Calculated properties

According to DFT (PBE), zinc-blende gallium(III) phosphide has a polycrystalline P-wave velocity of 6.053 km s⁻¹, a speed of sound (shear waves, polycrystal) of 3.599 km s⁻¹ and a Debye temperature Θ_D from the average sound velocity of 431.1 K. In the lab, GaP (F-43m) shows a longitudinal speed of sound of 6.32 km/s (298 K), a transverse speed of sound of 3.75 km/s and a Debye temperature of 456 K (zincblende). At the r2SCAN meta-GGA level, the point defect V_O⁰ (5-fold site) in CuBa₂HgO₄ (P4/mmm) (32-atom host supercell) shows a density of states N(E) averaged over approximately E_F ± 0.4 eV of 0.106 states/eV per atom.